DFT results

[r²SCAN] BaMgRuGa2 intermetallic (P4/mmm): average Bader charge of Ba = 1.14 e, average Bader charge of Mg = 1.30 e, average Bader charge of Ru = -2.07 e, average Bader charge of Ga = -0.19 e
[r²SCAN+rVV10] indium selenochloride (P21/c): average Bader charge of In = 1.36 e, average Bader charge of Se = -0.69 e, average Bader charge of Cl = -0.67 e
[r²SCAN] silver gold antimonide Ag2Au9Sb (P4/mmm): average Bader charge of Ag = 0.31 e, average Bader charge of Au = -0.13 e, average Bader charge of Sb = 0.59 e
[r²SCAN] VNi12Ga3 intermetallic (P4/mmm): average Bader charge of V = 1.17 e, average Bader charge of Ni = -0.21 e, average Bader charge of Ga = 0.45 e
[r²SCAN] yttrium sulfide Y4S3 (C2/m): average Bader charge of Y = 1.35 e, average Bader charge of S = -1.80 e
[r²SCAN+rVV10] MgSnN (C2/m): average Bader charge of Mg = 1.68 e, average Bader charge of Sn = 0.41 e, average Bader charge of N = -2.10 e
[r²SCAN] terbium disulfide (P21/c): average Bader charge of Tb = 1.95 e, average Bader charge of S = -0.98 e
[r²SCAN+rVV10] barium cerium sulfide Ba2CeS4 (Pbam): average Bader charge of Ba = 1.47 e, average Bader charge of Ce = 1.99 e, average Bader charge of S = -1.23 e
[r²SCAN] copper gold antimonide Cu2Au2Sb (P4/mbm): average Bader charge of Cu = 0.26 e, average Bader charge of Au = -0.42 e, average Bader charge of Sb = 0.32 e
[r²SCAN+rVV10] yttrium copper telluride Y7Cu3Te12 (P1): average Bader charge of Y = 1.84 e, average Bader charge of Cu = 0.20 e, average Bader charge of Te = -1.12 e
[r²SCAN] Sr2Mg5Ga3 intermetallic (P-4m2): average Bader charge of Sr = 1.30 e, average Bader charge of Mg = 0.29 e, average Bader charge of Ga = -1.35 e
[r²SCAN] PdAu6Al (Amm2): average Bader charge of Pd = -0.35 e, average Bader charge of Au = -0.25 e, average Bader charge of Al = 1.86 e
[r²SCAN+rVV10] sodium tin selenide Na2SnSe3 (P21/c): average Bader charge of Na = 0.86 e, average Bader charge of Sn = 1.26 e, average Bader charge of Se = -1.00 e
[r²SCAN] Ca2Zn5Ga intermetallic (Cmcm): average Bader charge of Ca = 1.37 e, average Bader charge of Zn = -0.38 e, average Bader charge of Ga = -0.85 e
[r²SCAN+rVV10] BiTeBr (P3m1): average Bader charge of Bi = 0.99 e, average Bader charge of Te = -0.40 e, average Bader charge of Br = -0.59 e
[r²SCAN] Ni2IrPd (R-3m): average Bader charge of Ni = 0.27 e, average Bader charge of Ir = -0.30 e, average Bader charge of Pd = -0.24 e